Computed values

LiNbO3-type zinc metagermanate, substitutional Cu impurity at the Zn site (Cu<sub>Zn</sub>), 1 out of 8 by HSE06 => calculated HOMO-LUMO energy gap ΔE<sub>HL</sub> 3.173 eV, M<sub>tot</sub> per cell 1 μB, max. atomic spin moment m<sub>s</sub> 0.794 μB
cubic lithium oxide [Fm-3m, no. 225], substitutional Cd impurity at the Li site (Cd<sub>Li</sub>), 1 out of 32 by rev-vdW-DF2 => M<sub>tot</sub> per cell 0.998 μB, max. atomic spin moment m<sub>s</sub> 0.184 μB
triclinic TiLi<sub>2</sub>Cs<sub>2</sub>O<sub>4</sub> [P-1, no. 2], substitutional N impurity at the O site (N<sub>O</sub>) (site 2 of 4), 1 out of 16 by r2SCAN => substitution energy E<sub>sub</sub> 5.37 eV
trigonal Cu<sub>7</sub>PdPt<sub>4</sub> [P-3m1, no. 164], substitutional Cd impurity at the Cu site (Cd<sub>Cu</sub>) (site 1 of 4), x_Cd = 3.57% by HSE06 => N(E) within ~0.4 eV of E<sub>F</sub> 0.280 states/eV per atom
tetragonal CaBaAsF [P4/nmm, no. 129], (101) slab, 8.4 Å thick film by PBEsol (remark: doubtful: the cells may differ in a second way, such as a distortion that only some of them made, so their differences needn't come from the stated change) => CBM depth below vacuum 2.05 eV
Fe13Sn2Ge [P4/mmm] by PET-OMat-S (machine-learned potential) => VRH shear modulus G 50.56 GPa, Young's modulus (Voigt–Reuss–Hill average) 132.8 GPa, largest normal-mode wavenumber at the simulation cell's Brillouin-zone center 290.9 cm-1, formation energy referenced to the Pm-3m phases of Fe<sub>13</sub>Ge<sub>3</sub> and Fe<sub>13</sub>Sn<sub>3</sub> 6.858 meV per atom, ν<sub>H</sub> 0.314, longitudinal wave velocity of the polycrystalline aggregate 4.683 km/s
tetragonal Al<sub>4</sub>NiLa<sub>2</sub>Ge<sub>2</sub> [I4/mmm, no. 139], substitutional Ca impurity at the La site (Ca<sub>La</sub>), 1 out of 8 by r2SCAN => N(E) within ~0.4 eV of E<sub>F</sub> 0.415 states/eV per atom
triclinic Sn<sub>3</sub>Ge<sub>3</sub>STe<sub>5</sub> [P1, no. 1], neutral interstitial S (S<sub>i</sub>), 24-atom cell, μ<sub>i</sub> = μ<sub>i</sub>(pure element) by PBEsol => E<sub>f</sub> 0.73 eV
orthorhombic GaNiPt<sub>4</sub> [Cmmm, no. 65], (100) slab, 7.8 Å thick film by BLYP (remark: doubtful: it includes the strain energy of another functional's geometry) => γ<sub>surf</sub> 1.26 J/m^2
tetragonal Al<sub>2</sub>CuAgS<sub>4</sub> [I-42m, no. 121], (100) slab, 13.3 Å thick film by r2SCAN => average nearest-neighbor distance 2.258 Å, distance between the top and bottom atomic planes of the slab 13.67 Å, shortest interatomic distance 2.077 Å
orthorhombic Al<sub>3</sub>Cu<sub>2</sub>NiScY<sub>2</sub> [Amm2, no. 38], substitutional Pd impurity at the Cu site (Pd<sub>Cu</sub>), 1 out of 8 by HISS => N(E) within ~0.4 eV of E<sub>F</sub> 0.514 states/eV per atom
monoclinic FeTlSe<sub>2</sub> [C2/m, no. 12], (100) slab, 10.3 Å thick film by r2SCAN (remark: not the ground state; doubtful) => γ<sub>surf</sub> 0.22 J/m^2